| Compound | Theory | Density of states within about 0.2 eV of the Fermi energy [states/eV per atom] | Mean Fermi velocity ⟨vF⟩ [10⁵ m/s] | Hill-averaged shear modulus GH [GPa] | VRH Young's modulus [GPa] | Elastic modulus C11 [GPa] | Elastic modulus C12 [GPa] | expt. |
|---|---|---|---|---|---|---|---|---|
| Pd | LDA | 2.061 | 3.034 | 59.53 | 164.7 | 275.4 | 213.9 | shear modulus = 43 GPa (polycrystal, coarse-grained, fully dense), Young's modulus = 124 GPa (in tension), C11 = 227 GPa (single crystal), C12 = 173 GPa (single crystal, 298 K) |